Calculated properties

* Si(100)-(2×1), with one F on each dimer atom, etch step (*Si)2(*SiF)SiF + F2(g) → (*Si)(*SiF)SiF2 + *SiF (F2 breaking the Si-Si back bond; doped with P; P in place of a subsurface Si, two bonds from the site), 1.18 nm² cell: r²SCAN+rVV10 (remark: a state is metallic, and so sensitive to the k-mesh; for very heavy doping, and the dopant's effect is uncertain by about 0.1 eV) product-state Si-F distance, shorter of the two newly formed bonds 1.59 Å, d(Si-F) of the newly formed bond in the product, longer of two 1.63 Å